Calculated properties

compound  symmetry  case  functional  result
Y$_5$GaSe$_4$  I4/m, #87  -  r²SCAN  incompressibility 75 GPa
meisserite (Na$_5$UO$_2$(HSO$_4$)(SO$_4$)$_3$·H$_2$O)  -  -  HSE06  calculated direct gap E$_g$^dir 3.95 eV; calculated band gap including spin-orbit coupling 3.73 eV
BaRh$_5$P$_2$  Immm, #71  -  r²SCAN  shear elastic modulus 63 GPa; modulus of elasticity 164 GPa
Nd$_4$CuTe$_3$  Pm-3m, #221  -  r²SCAN  heat of formation -1.2 eV/atom
CuMg$_2$AlSe$_4$  Pmn2$_1$, #31  (120) surface plane  r2SCAN+rVV10  surface energy σ 0.6 J/m^2
eta2-CuAl  -  (51-1) surface plane, slab: large  the study of adsorption in BEEF-vdW (on RPBE's structures)  standard deviation of the sulfur adsorption energy over the BEEF-vdW ensemble 0.14 eV
Zn$_8$Ga$_{15}$ZrO$_{32}$  R-3m, #166  -  r2SCANh  density ρ 6.14 g/cm3; formation energy with respect to competing phases 50 meV per atom
ordered Hg$_{0.25}$Zn$_{0.75}$Te  P-43m, #215  -  the study of doping limits (r2SCAN+rVV10, against HSE06's band edges)  n-type Fermi-level limit below E$_C$ 0.40 eV; VBM-referenced Fermi energy at the hole-doping limit -0.44 eV